## Mn-Co-Ga-Al compound MnCo10Ga4Al5 in No. 87
r2SCAN meta-GGA results
bulk modulus: 178 GPa

## Ni6GeP2 in No. 189
r2SCAN meta-GGA results
bulk modulus: 197 GPa

## Nd3AsSe3 in No. 161
r²SCAN+rVV10 results
bulk modulus: 74 GPa

## calcium palladium zinc phosphide (Ca2Pd7ZnP3) in No. 119
r2SCAN meta-GGA results
bulk modulus: 129 GPa

## KCuAu4 in Cmmm
r2SCAN meta-GGA results
bulk modulus: 87 GPa

## strontium nickel oxide (SrNiO2) in No. 62
r2SCAN meta-GGA results
bulk modulus: 52 GPa

## Cs4Ta7Se14 in P-6
r2SCAN meta-GGA results
bulk modulus: 47 GPa

## magnesium tantalum carbide (Mg2Ta5C6) in No. 166
r2SCAN meta-GGA results
bulk modulus: 191 GPa